Computed values

amorphous HfO2 with 6.7 OH per nm², Cl atom (bonded to 3 F, and to O of the surface) of intact adsorbed ClF3, coverage 0.84 per nm²; r2SCAN on r2SCAN+rVV10 geometries (remark: one small patch, and a learned potential made the glass; at best metastable, as a reacted form is lower); ground-state QTAIM charge of Cl 1.12 e
TiN(111) with a complete NH monolayer at the would-be N positions, Cl atom (in Cl3Hf; bonded to Hf; accepting an H bond from N; one of 3 alike) of the adsorbed product of the step N-H* + HfCl4 → N-HfCl3* + HCl, areal coverage of 1.08 per square nanometer; r2SCAN on r2SCAN+rVV10 geometries (remark: an idealized termination; the product may have lower forms); ground-state QTAIM charge of Cl -0.66 e; net Bader charge of the core-ionized chlorine atom, core-hole charge included 0.03 e; extra electrons in the adsorbate's Bader volumes with the core hole relative to the ground state (overestimate of charge transfer) 0.44; initial-state ΔBE(Cl 2p3/2) range across like atoms (max − min) 0.28 eV
Ir(111)-(2×2)-O (θ = 1/4, fcc sites), Cl atom (in CH3Cl2Si; bonded to Si, and to Ir of the surface) of reacted SiMeCl3 (split into CH3Cl2Si (on Ir and O) and Cl (on Ir)), areal coverage of 0.98 per square nanometer; r2SCAN on r2SCAN+rVV10 geometries (remark: other products may be lower); ground-state QTAIM charge of Cl -0.63 e; net Bader charge of the core-ionized chlorine atom, core-hole charge included -0.06 e; extra electrons in the adsorbate's Bader volumes with the core hole relative to the ground state (overestimate of charge transfer) 0.47
InGaZnO4 (amorphous, bare surface), Cl atom (bonded to Si; Cl-Si 2.19 Å) of intact adsorbed Si2Cl6, areal coverage of 0.86 per square nanometer; r2SCAN on r2SCAN+rVV10 geometries (remark: one small patch, and a learned potential made the glass; at best metastable, as a reacted form is lower); ground-state QTAIM charge of Cl -0.72 e; net Bader charge of the core-ionized chlorine atom, core-hole charge included 0.00 e; extra electrons in the adsorbate's Bader volumes with the core hole relative to the ground state (overestimate of charge transfer) 0.15
clean β-Si3N4(10-10) surface, Cl atom (in Cl2Hf; bonded to Hf, and to Si of the surface) of reacted HfCl4 (split into Cl2Hf (on N and Si) and 2 × Cl (on Si)), areal coverage of 0.76 per square nanometer; r2SCAN on r2SCAN+rVV10 geometries (remark: other products may be lower); ground-state QTAIM charge of Cl -0.72 e; net Bader charge of the core-ionized chlorine atom, core-hole charge included -0.01 e; extra electrons in the adsorbate's Bader volumes with the core hole relative to the ground state (overestimate of charge transfer) 0.29
(101) surface of α-cristobalite SiO2 with a single-silanol density of 4.9 nm⁻², Cl atom (in Cl4W; bonded to W; Cl-W 2.25 Å; one of 2 alike) of the adsorbed product of the step O-H* + WCl5 → O-WCl4* + HCl, areal coverage of 0.61 per square nanometer; r2SCAN on r2SCAN+rVV10 geometries (remark: the product may have lower forms; less sure, as electrons probably drifted into a level that the hole pulls down); net Bader charge of the core-ionized chlorine atom, core-hole charge included 0.13 e; extra electrons in the adsorbate's Bader volumes with the core hole relative to the ground state (overestimate of charge transfer) 0.17
clean (10-10) surface of GaN, Cl atom (bonded to Ga of the surface) of the adsorbed product of the step MoO2Cl2 → MoO2Cl* + Cl*, areal coverage of 1.01 per square nanometer; r2SCAN on r2SCAN+rVV10 geometries (remark: the product may have lower forms); ground-state QTAIM charge of Cl -0.59 e; net Bader charge of the core-ionized chlorine atom, core-hole charge included 0.10 e; extra electrons in the adsorbate's Bader volumes with the core hole relative to the ground state (overestimate of charge transfer) 0.26
the transition state for diffusion of Cl into the Cu(111) surface, 2.0 Cl atoms/nm², between its most stable site on the surface and that 2.15 to 4.3 Å deep; rev-vdW-DF2 (remark: a whole plane shifted sideways, so it may depend on the slab's size; the saddle leads to a state with a displaced host atom); QTAIM charge of Cl -0.53 e
clean wz-ZnO(10-10) surface, Cl atom (bonded to 2 Zn of the surface) of the adsorbed product of the step HfCl4 → HfCl3* + Cl*, areal coverage of 0.75 per square nanometer; r2SCAN on r2SCAN+rVV10 geometries (remark: the product may have lower forms); ground-state QTAIM charge of Cl -0.60 e; net Bader charge of the core-ionized chlorine atom, core-hole charge included 0.07 e; extra electrons in the adsorbate's Bader volumes with the core hole relative to the ground state (overestimate of charge transfer) 0.29
clean (110) surface of NiAl, Cl atom (bonded to Al and 2 Ni of the surface) of reacted SiMeCl3 (split into CH3Cl2Si (on Ni) and Cl (on Al and Ni)), areal coverage of 1.08 per square nanometer; r2SCAN on r2SCAN+rVV10 geometries (remark: other products may be lower); ground-state QTAIM charge of Cl -0.72 e; net Bader charge of the core-ionized chlorine atom, core-hole charge included -0.13 e; extra electrons in the adsorbate's Bader volumes with the core hole relative to the ground state (overestimate of charge transfer) 0.48
bare Ru(0001), Cl atom (bonded to W) of intact adsorbed WCl5, coverage 0.99 per nm²; r2SCAN on r2SCAN+rVV10 geometries (remark: at best metastable, as a reacted form is lower); ground-state QTAIM charge of Cl -0.54 e
clean (110) surface of RuAl, Cl atom (bonded to Hf, and to Ru of the surface; one of 4 alike) of intact adsorbed HfCl4, areal coverage of 1.00 per square nanometer; r2SCAN on r2SCAN+rVV10 geometries (remark: at best metastable, as a reacted form is lower); ground-state QTAIM charge of Cl -0.61 e; net Bader charge of the core-ionized chlorine atom, core-hole charge included -0.04 e; extra electrons in the adsorbate's Bader volumes with the core hole relative to the ground state (overestimate of charge transfer) 0.71
Si(100)-(2×1) with every dimer capped by one OH and one H, the OH groups aligned on one side of the row, Cl atom (in ClMoO2; bonded to Mo) of the adsorbed product of the step O-H* + MoO2Cl2 → O-MoO2Cl* + HCl, areal coverage of 0.85 per square nanometer; r2SCAN on r2SCAN+rVV10 geometries (remark: the product may have lower forms); ground-state QTAIM charge of Cl -0.52 e
AlN(0001) with 75% NH2 and 25% NH3 on the top-layer Al sites, Cl atom (bonded to Mo; one of 2 alike) of intact adsorbed MoO2Cl2, areal coverage of 1.00 per square nanometer; r2SCAN on r2SCAN+rVV10 geometries (remark: the slab has an unscreened polarization field); ground-state QTAIM charge of Cl -0.49 e; initial-state ΔBE(Cl 2p3/2) range across like atoms (max − min) 0.20 eV
single Cl atom inserted into amorphous Ta36Si14N50, in one cell, at the highest saddle of the easiest endless path, with nearby atoms Ta 2.25, N 2.30, Ta 2.31, Ta 2.45, N 2.53, Ta 2.79 Å away; r2SCAN meta-GGA (remark: a learned potential made the glass); AIM charge of Cl -0.69 e; Cl partial volume (approx.) 25.9 Å^3; largest displacement magnitude among host atoms (on N) 1.17 Å
bare Al(111) slab, Cl atom (bonded to Al of the surface; Cl-surface Al 2.09 Å) of the adsorbed product of the step MoO2Cl* → MoO2* + Cl* (earlier: MoO2Cl2 dissociates at its bond to Cl), areal coverage of 0.91 per square nanometer; r2SCAN on r2SCAN+rVV10 geometries (remark: the product may have lower forms); ground-state QTAIM charge of Cl -0.81 e; net Bader charge of the core-ionized chlorine atom, core-hole charge included -0.04 e; extra electrons in the adsorbate's Bader volumes with the core hole relative to the ground state (overestimate of charge transfer) 0.36
clean NiSi(010) (Pnma setting, b the shortest axis), Cl atom (bonded to Mo) of intact adsorbed MoOCl4, areal coverage of 0.89 per square nanometer; r2SCAN on r2SCAN+rVV10 geometries (remark: the thin slab distorts; the surface is metastable, as it has a lower form; at best metastable, as a reacted form is lower); ground-state QTAIM charge of Cl -0.49 e
clean α-Al2O3(0001) surface, Cl atom (in Cl4Mo; bonded to Mo, and to Al of the surface; Cl-Mo 2.63 Å, Cl-surface Al 2.23 Å) of the adsorbed product of the step MoCl5 → MoCl4* + Cl*, areal coverage of 0.73 per square nanometer; r2SCAN on r2SCAN+rVV10 geometries (remark: the product may have lower forms); ground-state QTAIM charge of Cl -0.69 e; net Bader charge of the core-ionized chlorine atom, core-hole charge included 0.01 e; extra electrons in the adsorbate's Bader volumes with the core hole relative to the ground state (overestimate of charge transfer) 0.24
clean bixbyite Y2O3(111) surface, Cl atom (bonded to 3 Y of the surface) of reacted MoO2Cl2 (split into ClMoO2 (on O and Y) and Cl (on Y)), areal coverage of 0.52 per square nanometer; r2SCAN on r2SCAN+rVV10 geometries (remark: other products may be lower); ground-state QTAIM charge of Cl -0.81 e; net Bader charge of the core-ionized chlorine atom, core-hole charge included 0.00 e; extra electrons in the adsorbate's Bader volumes with the core hole relative to the ground state (overestimate of charge transfer) 0.16
bare W(110) slab, Cl atom (bonded to Mo) of intact adsorbed MoCl5, areal coverage of 0.88 per square nanometer; r2SCAN on r2SCAN+rVV10 geometries (remark: may be in another magnetic state; at best metastable, as a reacted form is lower; a charge-transfer final state, so the main line may lie higher); net Bader charge of the core-ionized chlorine atom, core-hole charge included 0.01 e; extra electrons in the adsorbate's Bader volumes with the core hole relative to the ground state (overestimate of charge transfer) 0.86
clean Si-Co-Si trilayer-terminated CoSi2(111), Cl atom (bonded to In) of intact adsorbed InCl3, areal coverage of 0.91 per square nanometer; r2SCAN on r2SCAN+rVV10 geometries (remark: at best metastable, as a reacted form is lower; a charge-transfer final state, so the main line may lie higher); net Bader charge of the core-ionized chlorine atom, core-hole charge included 0.06 e; extra electrons in the adsorbate's Bader volumes with the core hole relative to the ground state (overestimate of charge transfer) 0.63
an extra Cl atom in amorphous WSi2, in one cell, at the most stable site, with nearby atoms W 2.40, W 2.47, Si 2.81 Å away; r2SCAN meta-GGA (remark: a most stable site has a host atom moved to another place, and a lower one may have been missed; a learned potential made the glass); AIM charge of Cl -0.66 e; Cl partial volume (approx.) 20.0 Å^3; largest displacement magnitude among host atoms (on Si) 2.31 Å
clean Si0.5Ge0.5(100)-p(2×2) with buckled dimers, Cl atom (bonded to Si of the surface) of reacted HCl (split into Cl (on Si) and H (on Ge)), areal coverage of 0.82 per square nanometer; r2SCAN on r2SCAN+rVV10 geometries (remark: one random arrangement of the alloy; other products may be lower); ground-state QTAIM charge of Cl -0.76 e; net Bader charge of the core-ionized chlorine atom, core-hole charge included -0.03 e; extra electrons in the adsorbate's Bader volumes with the core hole relative to the ground state (overestimate of charge transfer) 0.26
an extra Cl atom in amorphous TaN, in one cell, at the most stable site, with nearby atoms Ta 2.37, Ta 2.46, Ta 2.55, N 2.64, N 2.68 Å away; r2SCAN meta-GGA (remark: a most stable site has a host atom moved to another place, and a lower one may have been missed; a learned potential made the glass); AIM charge of Cl -0.68 e; Cl partial volume (approx.) 18.8 Å^3; largest displacement magnitude among host atoms (on N) 2.18 Å
bare Mo(110) slab, Cl atom (bonded to H, and to Mo of the surface) of intact adsorbed HCl, areal coverage of 0.89 per square nanometer; r2SCAN on r2SCAN+rVV10 geometries (remark: at best metastable, as a reacted form is lower); ground-state QTAIM charge of Cl -0.38 e; net Bader charge of the core-ionized chlorine atom, core-hole charge included 0.03 e; extra electrons in the adsorbate's Bader volumes with the core hole relative to the ground state (overestimate of charge transfer) 0.66
gaseous tantalum pentachloride (TaCl5), Cl atom (bonded to Ta; Cl-Ta 2.32 Å; one of 2 alike), isolated molecule; r2SCAN on r2SCAN+rVV10 geometries; ground-state QTAIM charge of Cl -0.52 e; net Bader charge of the core-ionized chlorine atom, core-hole charge included 0.10 e
gaseous hafnium tetrachloride (HfCl4), Cl atom (bonded to Hf; one of 4 alike), single molecule in vacuum; r2SCAN on r2SCAN+rVV10 geometries; ground-state QTAIM charge of Cl -0.58 e; net Bader charge of the core-ionized chlorine atom, core-hole charge included 0.13 e
surface-hydroxylated anatase TiO2(001) (4.7 OH_t/nm²), Cl atom (in Cl2Ti; bonded to Ti; accepting an H bond from O; one of 2 alike) of the adsorbed product of the step O-H* + O-TiCl3* → (O)2TiCl2* + HCl (earlier: TiCl4 binds at O-H and loses Cl as HCl), areal coverage of 0.78 per square nanometer; r2SCAN on r2SCAN+rVV10 geometries (remark: the real surface's full reconstruction is left out; the product may have lower forms); ground-state QTAIM charge of Cl -0.57 e; net Bader charge of the core-ionized chlorine atom, core-hole charge included 0.10 e; extra electrons in the adsorbate's Bader volumes with the core hole relative to the ground state (overestimate of charge transfer) 0.27
bare Rh(111) slab, Cl atom (bonded to Nb, and to Rh of the surface; one of 2 alike) of intact adsorbed NbCl5, areal coverage of 1.01 per square nanometer; r2SCAN on r2SCAN+rVV10 geometries (remark: at best metastable, as a reacted form is lower); ground-state QTAIM charge of Cl -0.48 e; net Bader charge of the core-ionized chlorine atom, core-hole charge included -0.01 e; extra electrons in the adsorbate's Bader volumes with the core hole relative to the ground state (overestimate of charge transfer) 0.73
gaseous chloromethane (CH3Cl), Cl atom (bonded to C), single molecule in vacuum; r2SCAN on r2SCAN+rVV10 geometries; ground-state QTAIM charge of Cl -0.29 e; net Bader charge of the core-ionized chlorine atom, core-hole charge included 0.30 e
distorted form of the adsorbate-free c-TaN(100) surface, Cl atom (bonded to Ta of the surface) of reacted SiHCl3 (split into Cl2HSi (on Ta) and Cl (on Ta)), areal coverage of 0.65 per square nanometer; r2SCAN on r2SCAN+rVV10 geometries (remark: the thin slab distorts; the surface is metastable, as it has a lower form; other products may be lower); ground-state QTAIM charge of Cl -0.67 e; net Bader charge of the core-ionized chlorine atom, core-hole charge included -0.01 e; extra electrons in the adsorbate's Bader volumes with the core hole relative to the ground state (overestimate of charge transfer) 0.42